{"compound": "hexagonal LaPdSi(11-20)", "space_group": "P6_3/mmc", "system": "6.3 Å thin film", "method": "MS-PBEl", "work function [eV]": 3.3}
{"compound": "MoSTe", "system": "Re dopant on a Mo site (ReMo) (8-fold site) in a sheet, substitution level 1/12", "method": "r²SCAN", "work function [eV]": 4.2}
{"compound": "monoclinic La8AgCu2(110)", "space_group": "C2/m", "system": "14.8 Å thin film", "method": "HISS", "work function [eV]": 2.7}
{"compound": "SnGe2Te3", "space_group": "P3m1", "system": "sheet, 2 layers", "method": "rVV10", "remark": "doubtful", "work function [eV]": 3.8}
{"compound": "Na6AsBi", "space_group": "P-6m2", "system": "(11-20) surface, 13.1 Å film", "method": "optPBE-vdW", "remark": "doubtful", "work function [eV]": 3.7}
{"compound": "LaRhPdSbAs", "system": "(100) film, about 9 Å thick (on the ordered crystal's own axes), with Cu for the outermost Rh", "method": "HSE03", "work function [eV]": 4.1}
{"compound": "BaNiCu2", "space_group": "R3m", "system": "(11-20) surface, 6.3 Å film", "method": "r²SCAN", "work function [eV]": 3.0}
{"compound": "MgLaPdSi2", "space_group": "I-4m2", "system": "(100) surface, 12.5 Å film", "method": "r²SCAN", "work function [eV]": 3.8}
{"compound": "orthorhombic LaNi2SbN(100)", "space_group": "Cmcm", "system": "3.8 Å thin film", "method": "GGA-PBEsol", "work function [eV]": 3.2}
{"compound": "CaNiGa2", "space_group": "Cmcm", "system": "(001) surface, 13.8 Å film", "method": "HSE", "work function [eV]": 4.0}
{"compound": "tetragonal Hf2PdCu2(100)", "space_group": "P4/mbm", "system": "13.6 Å thin film", "method": "r²SCAN+SOC", "work function [eV]": 3.8}
{"compound": "InGaTe2", "system": "Pb dopant on an In site (PbIn) in a sheet, substitution level 1/9", "method": "vdW-DF-cx", "remark": "doubtful", "work function [eV]": 4.4}
{"compound": "tetragonal Y5PtTe4(110)", "space_group": "I4/mmm", "system": "11.9 Å thin film", "method": "r²SCAN", "work function [eV]": 3.1}
{"compound": "hexagonal Mg2Ni3In(10-10)", "space_group": "P6_3/mmc", "system": "8.8 Å thin film", "method": "r²SCAN+rVV10", "work function [eV]": 3.9}
{"compound": "YZrBi", "space_group": "P4/nmm", "system": "(100) surface, 10.8 Å film", "method": "GGA-PBEsol", "work function [eV]": 3.6}
{"compound": "tetragonal CaRh2GaSi(100)", "space_group": "I4mm", "system": "6.2 Å thin film", "method": "r²SCAN", "work function [eV]": 4.0}
{"compound": "trigonal Nb3MoAl2C2(11-20)", "space_group": "P3m1", "system": "7.7 Å thin film", "method": "r²SCAN+SOC", "work function [eV]": 3.7}
{"compound": "Ru2Ni2Cu", "space_group": "I4/mmm", "system": "(110) surface, 5.5 Å film", "method": "BEEF-vdW", "work function [eV]": 5.0}
{"compound": "trigonal Ti2AgCu3(11-20)", "space_group": "P3m1", "system": "5.4 Å thin film", "method": "GGA-PBEsol", "work function [eV]": 3.7}
{"compound": "tetragonal Sc5GaTe4(100)", "space_group": "I4/m", "system": "9.1 Å thin film", "method": "r²SCAN+SOC", "work function [eV]": 3.3}
{"compound": "ZrTi2Nb6", "space_group": "C2/m", "system": "(010) surface, 4.6 Å film", "method": "GGA-PBEsol", "work function [eV]": 4.4}
{"compound": "rhombohedral SnGe3(10-10)", "space_group": "R-3", "system": "9.0 Å thin film", "method": "BLYP", "work function [eV]": 4.0}
{"compound": "rhombohedral Sr2NiGe(11-20)", "space_group": "R3m", "system": "10.5 Å thin film", "method": "r²SCAN", "work function [eV]": 2.8}
{"compound": "orthorhombic Au4Si(110)", "space_group": "C222_1", "system": "14.0 Å thin film", "method": "HSE", "work function [eV]": 5.0}